Calculated properties

According to DD-PBE0 on r²SCAN geometries, an interstitial Fe impurity in hydrogenated silicon nitride dielectric (amorphous SiN:H, [H] = 20 at.%) (E_F = E_CBM − E_g/2) (remark: not checked against measurements; the glass is a bond-switching model; no lower charge was tried; the guest binds to a flaw of the glass in some cells; this method may prefer other sites) has a lowest-energy charge state of 0.00 e.
At the HSE06 on r²SCAN geometries level, Si_P at the perfect screw dislocation in indium monophosphide (InP) (F-43m) (Burgers vector 1/2⟨110⟩, line along ⟨110⟩, core structure: glide set, reconstructed with a double period, one defect per 16.7 Å of line) (remark: not checked against measurements) shows a stable q (core site, E_F − E_V = E_g/2) of 1 e, a most stable charge state in the bulk with the Fermi level at mid-gap of -1 e, a (+1/-1) transition level above the bulk valence band maximum for the defect at the dislocation core of 0.85 eV and a Fermi level above the bulk VBM at which the defect in the bulk changes between charge states 0 and -1 of 0.14 eV.
According to HSE06 on r²SCAN geometries, Si_B at the perfect screw dislocation in boron nitride (BN) (F-43m) (b = 1/2⟨110⟩, line direction ⟨110⟩, lowest-energy core structure found, one defect per 10.2 Å of line) (remark: not checked against measurements) has a stable q (core site, E_F − E_V = E_g/2) of 1 e, a most stable charge state in the bulk with the Fermi level at mid-gap of 1 e and a (+1/-1) transition level above the bulk valence band maximum for the defect at the dislocation core of 3.60 eV.
At the DD-PBE0 on r²SCAN geometries level, an extra Ag atom in fluorosilicate glass (SiOF) with 7% F (E_F = E_CBM − E_g/2) (remark: not checked against measurements; the glass is a bond-switching model) shows a lowest-energy charge state of 1 e.
According to HSE06 on r²SCAN geometries, As_O at the perfect basal screw dislocation in zinc monoxide (ZnO) (P6_3mc) (Burgers vector 1/3⟨11-20⟩, line along ⟨11-20⟩, core structure: shuffle set, in the middle of a six-membered ring, one defect per 12.9 Å of line) (remark: not checked against measurements) has a stable q (core site, E_F − E_V = E_g/2) of 3 e, a most stable charge state in the bulk with the Fermi level at mid-gap of 1 e, a (+3/+1) transition level above the bulk valence band maximum for the defect at the dislocation core of 1.60 eV, a (+1/-1) transition level above the bulk valence band maximum for the defect at the dislocation core of 2.23 eV, a Fermi level above the bulk VBM at which the defect in the bulk changes between charge states +3 and +1 of 1.25 eV and a Fermi level above the bulk VBM at which the defect in the bulk changes between charge states +1 and 0 of 1.32 eV.
According to DD-PBE0 on r²SCAN geometries, an extra W atom in hydrogenated amorphous silicon nitride (SiN:H) with 20% H (Fermi level at mid-gap) (remark: not checked against measurements; the glass is a bond-switching model; no lower charge was tried) has a lowest-energy charge state of 0.00 e.
At the r²SCAN level, an extra Co atom in amorphous LaAlO3 (Fermi level at mid-gap) (remark: not checked against measurements; a learned potential made the glass) shows a lowest-energy charge state of 2 e.
At the r²SCAN level, an extra Rh atom in amorphous TiSi2O6 (Fermi level at mid-gap) (remark: not checked against measurements; a learned potential made the glass) shows a lowest-energy charge state of 1 e.
At the PBEsol on r²SCAN geometries level, an additional Ti atom in carbon-doped oxide (SiCOH) with one methyl per Si atom (E_F = E_CBM − E_g/2) (remark: not checked against measurements; the glass is a bond-switching model; a higher charge may be more stable; no lower charge was tried; this method may prefer other sites) shows a lowest-energy charge state of 0.00 e.
At the r²SCAN level, W interstitial in carbon-doped oxide (SiCOH) with CH3:Si = 2:3 (E_F = E_CBM − E_g/2) (remark: not checked against measurements; the glass is a bond-switching model; a higher charge may be more stable; no lower charge was tried) shows a lowest-energy charge state of 0.00 e.
At the PBEsol on r²SCAN geometries level, an extra Ba atom in amorphous Si2N2O (Fermi level at mid-gap) (remark: not checked against measurements; a learned potential made the glass; no lower charge was tried; the guest binds to a flaw of the glass in some cells) shows a lowest-energy charge state of 0.00 e.
According to r²SCAN, an additional W atom in carbon-doped oxide (SiCOH) with one methyl per Si atom (E_F = E_CBM − E_g/2) (remark: not checked against measurements; the glass is a bond-switching model; no lower charge was tried) has a lowest-energy charge state of 0.00 e.
At the HSE06 on r²SCAN geometries level, Mg substituting for Si at the 30° Si-core basal Shockley partial in carborundum (SiC) (P6_3mc) (4H polytype, Burgers vector 1/3⟨1-100⟩, line along ⟨11-20⟩, glide plane (0001), core structure: glide set, with its core atoms paired along the line, one defect per 12.3 Å of line) (remark: not checked against measurements) shows a stable q (core site, E_F − E_V = E_g/2) of 0.00 e, a most stable charge state in the bulk with the Fermi level at mid-gap of -2 e, a (0/-2) transition level above the bulk valence band maximum for the defect at the dislocation core of 1.97 eV, a Fermi level above the bulk VBM at which the defect in the bulk changes between charge states +1 and 0 of 0.32 eV, a Fermi level above the bulk VBM at which the defect in the bulk changes between charge states 0 and -1 of 0.68 eV and a Fermi level above the bulk VBM at which the defect in the bulk changes between charge states -1 and -2 of 1.15 eV.
According to HSE06 on r²SCAN geometries, Cu substituting for Al at the Al core of a 30° Shockley partial in aluminum monophosphide (AlP) (F-43m) (Burgers vector 1/6⟨112⟩, line along ⟨110⟩, glide plane (111), core structure: glide set, with its core atoms paired along the line, one defect per 15.5 Å of line) (remark: not checked against measurements) has a thermodynamically stable defect charge state at the core, E_F at 55% of the band gap above the VBM of 0.00 e, a thermodynamically stable defect charge state in bulk, E_F at 55% of the band gap above the VBM of -1 e, a Fermi level above the bulk VBM at which the defect in the bulk changes between charge states +1 and 0 of 0.16 eV, a Fermi level above the bulk VBM at which the defect in the bulk changes between charge states 0 and -1 of 0.63 eV and a Fermi level above the bulk VBM at which the defect in the bulk changes between charge states -1 and -2 of 1.35 eV.
At the DD-PBE0 on r²SCAN geometries level, an extra Rh atom in amorphous SiOₓ with x = 1.5 (Fermi level at mid-gap) (remark: not checked against measurements; the glass is a bond-switching model; no lower charge was tried) shows a lowest-energy charge state of 1 e.
According to r²SCAN+rVV10 on r²SCAN geometries, an extra Sr atom in porous organosilicate glass (SiCOH) with two methyl groups to three Si (Fermi level at mid-gap) (remark: not checked against measurements; the glass is a bond-switching model) has a lowest-energy charge state of 2 e.